Sr3U2N6 in C2/m by r²SCAN => ρ_calc 7.17 g/cm3, formation energy ΔEcp relative to the most competing phases 123 meV atom⁻¹, cohesive energy 5.33 eV/atom
Pb₂SnO₄ (lead tin oxide) in Pbam, orthorhombic, (110) face, against: water by band alignment (HSE06, as a correction to r2SCAN+rVV10) => band-edge margin for hydrogen production at pH 7 with the HSE06 hybrid functional 2.11 eV, OER driving force of photogenerated holes at pH 7 from HSE06 -0.20 eV, HSE06 limiting driving force for water splitting at pH 7 on the most stable surface -0.20 eV
Mg₃In₂₈CrN₃₂ (magnesium indium chromium nitride) in P3m1, trigonal by r²SCAN => elastic shear modulus 55 GPa, Young's modulus of elasticity 146 GPa
SrTh₅Sb₃ (strontium thorium antimonide) in I4/mmm, tetragonal by r2SCAN+rVV10 => elastic shear modulus 27 GPa, Young's modulus of elasticity 72 GPa
FeB-type ThSi, (210) face by r2SCAN+rVV10 => WF 3.4 eV
Pt₃AlSi₅ (platinum aluminum silicide) in Imm2, orthorhombic by r²SCAN => bulk modulus B 167 GPa
Cu6MnSb6SiF42 in R-3 by r²SCAN (remark: the magnetic order is undecided) => maximum atomic magnetic moment μ_max 4.22 μB, saturation magnetization 0.07 T, lowest energy among non-FM spin configurations, referenced to FM 0.0 meV per magnetic atom
Ti2Hg2O in P-3m1 by r²SCAN => formation energy -1.1 eV/atom